At the LAK on r²SCAN geometries level, an O atom (bonded to 4 Zn at 1.95 to 2.08 Å) (the lower in coupling of 2 such) in amorphous Ga-Zn-O with Ga:Zn = 1:5 (undefected host, quenched structure no. 4) (remark: such values missed their lab check; a learned potential made the glass) shows a quadrupole coupling C_Q of ¹⁷O of -1.42 MHz.
According to LAK on r²SCAN geometries, an O atom (bonded to 4 In at 2.09 to 2.42 Å) in amorphous In$_{2}$O$_{3}$ (undefected host, quenched structure no. 7) (remark: such values missed their lab check; a learned potential made the glass) has a quadrupole coupling C_Q of ¹⁷O of -2.20 MHz.
At the r²SCAN with semicore states level, an O atom (bonded to 2 Ga and 1 Zn at 1.83 to 1.95 Å) in amorphous Ga-Zn-O with Ga:Zn = 1:1 (undefected host, quenched structure no. 8) (remark: such values missed their lab check; a learned potential made the glass) shows a quadrupole coupling C_Q of ¹⁷O of 5.65 MHz.
According to HSE06 on r²SCAN geometries, an O atom (bonded to 2 In and 2 Zn; to 2 In and 1 Zn without the defect; 2.55 Å from the defect) at an O vacancy with one H 3.9 Å away (charge +1; as H on metal; the missing O was bonded to 1 In and 3 Zn; the metals nearest to the vacant site are Zn at 2.0 Å, Zn at 2.1 Å, Zn at 2.4 Å, In at 2.5 Å and In at 3.0 Å) in In-Ga-Zn oxide (amorphous, 3:1:1 metal atomic ratio) (remark: such values missed their lab check; a learned potential made the glass; the sign means little, as η is near 1) has a quadrupole coupling C_Q of ¹⁷O of 4.19 MHz.